Calculated properties

Task: estimate the RPBE result for grain boundary diffusion of Zr in bcc Mo along the Σ3(112)[1-10] symmetric tilt boundary (remark: the same calculation in r2SCAN missed its lab check).
Answer: E(substitutional Zr) − E(most stable Zr state there) 0.00 eV and E(Zr_Mo + V_Mo pair) − E(most stable Zr state there) 2.02 eV